Formula & Space group & Functional & Remark & Result \\
\hline
Li2ZnSn2 & I41/amd & DFT-r2SCAN & - & mean interband ε2 from 800 to 2500 nm 17 \\
I$_{6}$Na$_{2}$NpRb & R3 & r2SCAN+U & - & band centre from the valence band top (filled shells, I 5p) -1.55 eV \\
Be$_{2}$MgTe$_{3}$ & Cc & r2SCAN+rVV10 & - & shear modulus 27.2 GPa; Young's modulus 69.4 GPa; Poisson ratio 0.28; density 4.57 g/cm³; hydrostatic bulk modulus 51.6 GPa; universal anisotropy index 0.50 \\
ZrCuSn2 & P4/nmm & DFT-r2SCAN & - & plasma frequency 4.44 eV; rms Fermi velocity 5.64 ×10⁵ m/s; resistivity times mean free path 15.1 ×10⁻¹⁶ Ω m²; lowest plasma frequency 3.59 eV; highest plasma frequency 4.80 eV; resistivity times mean free path along best axis 13.3 ×10⁻¹⁶ Ω m² \\
LuNbOs$_{2}$ & P4/mmm & DFT-r2SCAN & - & states at the Fermi level per eV per atom of its element (Lu 5d) 0.11; states at the Fermi level per eV per atom of its element (Lu 4f) 0.002; states at the Fermi level per eV per atom of its element (Nb 4d) 0.20; states at the Fermi level per eV per atom of its element (Os 5d) 0.13 \\
AlGe$_{6}$Y$_{2}$ & C2/m & DFT-r2SCAN & - & field gradient Vzz (Y) 2.11 ×10²¹ V/m²; field gradient's asymmetry (Y) 0.74; field gradient Vzz (Al) -0.79 ×10²¹ V/m²; field gradient's asymmetry (Al) 0.95; quadrupole coupling size (Al) 2.81 MHz; highest NQR line (Al) 0.749 MHz \\
P$_{3}$Sr$_{2}$ & Pnna & DFT-r2SCAN & - & interband ε2 (0.5 eV) 18; interband ε2 (0.75 eV) 7.0; interband ε2 (1 eV) 3.4; interband ε2 (1.25 eV) 2.5; interband ε2 (1.5 eV) 3.3; interband ε2 (2 eV) 6.8 \\
FeMnPd$_{6}$ & P4/mmm & DFT-r2SCAN & metallic, and in good metals electrons carry most of the heat & bulk over shear modulus 2.62; longitudinal sound speed 4.97 km/s; transverse sound speed 2.50 km/s; mean sound speed 2.80 km/s; Debye temperature 342 K; minimum lattice thermal conductivity 0.93 W/(m K) \\
Ge$_{4}$La$_{2}$MnZn$_{3}$ & P$\bar{4}$m2 & DFT-r2SCAN & - & log moment slope with log volume 0.52; hydrostatic bulk modulus 76.6 GPa \\
AgCaO$_{6}$Se$_{2}$ & C2/c & DFT-r2SCAN & - & nearest neighbours (Se–O) 1.67 Å; nearest neighbours (Ag–O) 2.14 Å; nearest neighbours (Ca–O) 2.46 Å \\
Au$_{4}$ScZr & P4/mmm & DFT-r2SCAN & metallic, and in good metals electrons carry most of the heat & bulk over shear modulus 2.70; longitudinal sound speed 3.99 km/s; transverse sound speed 1.99 km/s; mean sound speed 2.23 km/s; Debye temperature 251 K; minimum lattice thermal conductivity 0.63 W/(m K) \\
Ag$_{5}$CaF$_{8}$ & I$\bar{4}$ & DFT-r2SCAN & - & effective density of valence states at 300 K 5.4e+20 per cm³; distance to the next valence band of its spin 0.02 eV; distance to the valence top of the other spin 0.07 eV \\